First-principles data

Bi2NiO5 (P-1) by r2SCAN+U+rVV10 => density 9.11 g/cm³, energy above competing phases 47 meV/atom